Calculated properties

Task: estimate the r2SCAN result for Pt [Fm-3m] (in shear on (001) along [110], other stresses relaxed) (remark: a lower, probably false magnetic state was set aside; past the first instability in r2SCAN).
Answer: d_min(Pt–Pt) at peak stress (neighbor pairs of the unstrained lattice) 2.71 Å and longest Pt–Pt bond length at peak stress (bonds as defined in the unstrained crystal) 2.98 Å